First-principles data

PBEsol run on Sr4SSe3 (Pmmm) finished: hole mass (harmonic mean over directions) = 0.426 m_e, shear modulus (Hill average) = 30.46 GPa, Young's modulus (Hill average) = 75.20 GPa, Poisson's ratio (Hill average) = 0.234, longitudinal speed of sound in a polycrystal = 4.446 km/s
r2SCAN+rVV10 run on K2Pb2S3 (C2/m) (remark: doubtful) finished: hole mass (harmonic mean over directions) = 1.569 m_e
LDA run on CaTlSCl (R3m) finished: hole mass (harmonic mean over directions) = 0.572 m_e, shear modulus (Hill average) = 16.63 GPa, Young's modulus (Hill average) = 43.57 GPa, elastic constant C11 = 61.72 GPa, elastic constant C12 = 27.02 GPa
SCAN+rVV10 run on ZnTiN2 (I-42d) finished: hole mass (harmonic mean over directions) = 0.956 m_e